Simulation summary

compound & space group & method & B$_0$ [GPa] & observed \\
\hline
Y$_4$NiCr$_3$O$_{12}$ & P-1, no. 2 & r2SCAN+U & 198 & - \\
La$_8$SnBi$_4$Te$_3$ & R-3m, no. 166 & r2SCAN+rVV10 & 55 & - \\
C$_{24}$H$_{28}$O$_{11}$S$_2$ & C2, no. 5 & r2SCAN+rVV10 & 12 & - \\
Cu2InAlSe4 & I-42m & r2SCAN & 67 & - \\
Y5Sb4P & I4/mmm & r2SCAN+rVV10 & 69 & - \\
AlPO$_4$ & P2$_1$, no. 4 & r2SCAN & 17 & AlPO4 (berlinite, P3121): bulk modulus = 29.3 GPa (single crystal, 298 K, adiabatic) \\
YSc$_3$Zn$_2$ & Pmc2$_1$, no. 26 & r2SCAN & 65 & - \\
ScIn(PO$_4$)$_2$ & I-4m2, no. 119 & r2SCAN & 167 & - \\
SrRh$_6$GeSb$_3$ & P-6m2, no. 187 & r2SCAN & 160 & - \\
In$_2$Nb$_6$VCl$_{18}$ & R-3, no. 148 & r2SCAN+U & 32 & - \\
Ba$_3$CuAu$_3$ & Imm2, no. 44 & r2SCAN & 34 & - \\
ZrHSeI & R3m & r2SCAN+rVV10 & 42 & - \\
Cs$_3$KTe$_2$O$_8$ & P-3m1, no. 164 & r2SCAN & 23 & - \\
CaCoSi & P4/nmm & r2SCAN+rVV10 & 47 & - \\
ordered Ta$_{1.5}$Nb$_{0.5}$Mo & P4/mmm, no. 123 & r2SCAN & 217 & - \\
Cu$_4$In & I4/m, no. 87 & r2SCAN & 132 & - \\
Zr3B4 & Immm & r2SCAN & 197 & - \\
Y3AsSe6 & Cmc21 & r2SCAN+rVV10 & 53 & - \\
Er(IO3)3 & P21/c & r2SCAN & 22 & - \\
Ca$_2$Au$_2$Zn$_{15}$ & R-3m, no. 166 & r2SCAN & 84 & - \\
Ag(NO3)2 & P21/c & r2SCAN+rVV10 & 29 & - \\
ScHf$_2$NbN$_4$ & P2/m, no. 10 & r2SCAN & 268 & - \\
BaIr$_2$In$_2$ & I4/mmm, no. 139 & r2SCAN & 99 & - \\
C16H26B2N2O8 & P1 & r2SCAN+rVV10 & 17 & - \\
Sc$_{10}$In$_3$Te$_3$ & P-62m, no. 189 & r2SCAN & 73 & - \\
LaGa$_2$Ge$_2$ & P-3m1, no. 164 & r2SCAN & 68 & - \\
Ca2PtAg & P21/m & r2SCAN & 53 & - \\
TaPtCu$_4$ & F-43m, no. 216 & r2SCAN & 220 & - \\
Zr$_6$PdZn$_5$ & Immm, no. 71 & r2SCAN & 117 & - \\
calcite-type VBO$_3$ & - & r2SCAN+U & 204 & - \\
Nb$_6$CoAl$_2$ & P-62m, no. 189 & r2SCAN & 177 & - \\
C$_3$H$_{16}$Cd$_2$N$_2$O$_{14}$S$_3$ & P-1, no. 2 & r2SCAN+rVV10 & 31 & - \\